| Crystal | Symmetry | Case | Theory | Mean outward shift of the defect site's first shell of neighbours [Å] | Largest shift of a host atom [Å] |
|---|---|---|---|---|---|
| Mg5Ag2Zn | Pbam | neutral Mg vacancy (next to 4 Ag, 8 Mg and 2 Zn), 32-atom cell | r2SCAN | -0.184 | 1.391 |
| intermetallic TaWMo₄Al₂ | R3̄m, no. 166 | neutral vacant Al site, 32-atom cell | r2SCAN | -0.403 | 0.726 |
| Ag₅BiTe₆ (silver bismuth telluride) | C2/m, no. 12 | neutral Bi-on-Te antisite defect (site 2 of 2), 36-atom cell | r2SCAN | 0.057 | 0.585 |
| Nb₃Te₅ (niobium telluride) | P1, no. 1 | neutral vacant Te site (site 8 of 10), 32-atom cell | r2SCAN | 0.002 | 0.145 |